{"compound": "Ti-for-Sc substitution at the Σ3 (112)[1-10] STGB of L1_2 Al3Sc", "system": "Sc-site substitution, d = 0.9 Å from the GB plane, GB area per solute 1.64 nm²", "method": "r2SCAN", "remark": "not checked against measurements", "energy of the segregated solute minus that of the solute on a substitutional site in bulk Al3Sc [eV]": 0.03}